First-principles data

crystal & symmetry & system & functional & remark & result \\
\hline
trigonal Ga$_2$Pd$_2$ScLa(10$\bar{1}$0) surface & #164 & film 3.8 angstroms in thickness & DFT-HSE06 & - & WF 4.1 eV \\
La2Pd6B & P-3m1 & - & SevenNet-0 (machine-learned potential) & - & average volume per atom 18 Å3/atom \\
hexagonal PbMgSSe & #187 & S$_{Se}^{0}$ center, 32 atoms/cell & DFT-HSE06 & - & calculated widest band gap in the vicinity of the Fermi level 1.232 eV; calculated highest occupied to lowest unoccupied eigenvalue gap 1.232 eV \\
tetragonal Hg$_2$CdTe$_3$(100) surface & #119 & film 9.2 angstroms in thickness & DFT-HSE06 & - & IP 5.5 eV \\
trigonal Sn$_4$TiSe$_{10}$ & #164 & H$_{i}^{0}$ center, 45-atom supercell, elemental reference states & HSE06+D3(BJ) & doubtful: it includes the strain energy of another functional's geometry & formation energy E$_f$ 0.9 eV \\
HfZr3C2N2 & Pmm2 & Nb substituting for Zr (site 3 of 3), 1 in 12 & DFT-HSE06 & - & ΔE$_{sub}$ 1.0 eV \\
monoclinic Nb$_3$Ta$_3$Hf$_2$C$_8$ & #12 & Mn$_{Hf}$ center, substitution level 1/4 & DFT-HSE06 & - & ΔE$_{sub}$ 3.6 eV \\
monoclinic Pb$_3$Sn$_9$Au$_2$Ni$_6$ & #6 & - & DFT-r2SCAN & - & ΔE$_f$ -0.1 eV atom⁻¹ \\
In4NPAs2 & P-42m & Ge substituting for As, 1 in 8 & DFT-r2SCAN & - & near-Fermi-level density of states (DOS, window half-width ≈ 0.4 eV) 0.159 states/eV per atom \\
TiAuAl & - & (11-20) film, about 9 Å thick, with In for the outermost Al & DFT-HSE06 & - & WF 4.6 eV \\
Rb2GeClI3 & Immm & - & DFT-HSE06 & - & average volume per atom 42 Å3/atom \\
orthorhombic lead cyanamide (PbCN$_2$) & #62 & 2D sheet, 1L & rev-vdW-DF2 & - & energy of cleavage 0.4 J/m^2 \\